Calculated properties

compound, case, method, remark, shortest nonbonded distance from adsorbate H to surface Ge [Å]
"iPrOH adsorbed on Si0.5Ge0.5(100)-(2×1), with one H on each dimer atom", "undissociated, 0.82 molecules/nm²", r2SCAN+rVV10, one random arrangement of the alloy, 2.94